Crystal & Symmetry & Functional & Result \\
\hline
YPtZn2 & Cmcm & r2SCAN meta-GGA & Y 4d projected DOS at the Fermi level (states/eV per Y atom) 0.92; Pt 5d projected DOS at the Fermi level (states/eV per Pt atom) 0.18; Zn 3d projected DOS at the Fermi level (states/eV per Zn atom) 0.011 \\
tetragonal ZrV2Ga4 & I4/mmm & r2SCAN meta-GGA & electronic density of states at the Fermi level N(EF) 0.17 per eV per atom \\
monoclinic Na2Ge3P3 & C2/m & r2SCAN meta-GGA & shear modulus μ 21.3 GPa; modulus of elasticity in tension 53.0 GPa; lateral contraction ratio ν 0.24; mass density 3.28 g/cm³; K 30.9 GPa; universal anisotropy 2.0 \\
cubic Li2AgAl & F-43m & r2SCAN meta-GGA & electronic density of states at the Fermi level N(EF) 0.31 per eV per atom \\